1. orthorhombic gadolinium manganite: r2SCAN+U NN Mn–O separation 1.92 Å, NN Gd–O separation 2.29 Å
2. cubic RuZn₇ (space group Fm3̄m, #225): r²SCAN NN Ru–Zn separation 2.69 Å, closest Zn–Zn contact distance 2.69 Å
3. La6Fe9Al5 (space group I4/mcm): r²SCAN closest Fe–Fe contact distance 2.45 Å, NN Fe–Al separation 2.57 Å, NN La–Fe separation 3.20 Å, NN La–Al separation 3.33 Å
4. In3SbSe6 (space group P21/m): r2SCAN+rVV10 NN In–Se separation 2.64 Å, NN Sb–Se separation 2.69 Å
5. C13H14BrN3O2 (space group P-1): r2SCAN+rVV10 NN H–N separation 1.01 Å, NN C–H separation 1.08 Å, NN C–O separation 1.22 Å, NN C–N separation 1.33 Å, closest C–C contact distance 1.38 Å, NN C–Br separation 1.91 Å
6. rhombohedral lithium hexachlorozirconate (Li₂ZrCl₆) (space group R3̄, #148): r2SCAN+rVV10 NN Zr–Cl separation 2.48 Å, NN Li–Cl separation 2.55 Å
7. triclinic KFe(HSO₄)(SO₄)·2H₂O (space group P1, #1): r2SCAN+U NN H–O separation 0.97 Å, NN S–O separation 1.45 Å, NN Fe–O separation 2.09 Å, NN K–O separation 2.69 Å
8. orthorhombic Sc₃Ir₆Si₅ (space group Pmmn, #59): r²SCAN NN Ir–Si separation 2.36 Å, NN Sc–Ir separation 2.69 Å, NN Sc–Si separation 2.82 Å